First-principles data

1. cubic cadmium telluride, F(Te) defect, defect charge of -1: r²SCAN Bader charge of Te (mean over 4 atoms 5.1 Å from the defect's centre) -0.61 e
2. Ir (iridium) (Fm-3m), (111) cleavage through a layer of substitutional Te on Ir sites, Te coverage 3.91 atoms nm⁻² or 1 per 4 primitive 1×1 cells of the plane, no net cell charge, cut through a 2.22 Å interlayer gap, Te embedded in the bulk before separation: r²SCAN Bader charge of Te 0.86 e, shortest Te-Ir distance 2.718 Å, expansion normal to the sheet 0.16 Å
3. α-cristobalite SiO2(101) with 4.9 Q³ silanols/nm², Te atom (in C3H9ClSbSiTe; bonded to Si and Sb) of the adsorbed product of the step O-SbCl2* + Te(SiMe3)2 → O-SbCl(Te(SiMe3))* + SiMe3Cl (earlier: SbCl3 binds at O-H and loses Cl as HCl), adsorbed at an areal density of 0.61/nm²: r²SCAN on r²SCAN+rVV10 geometries (remark: the product may have lower forms) Bader charge of Te (ground state) -0.70 e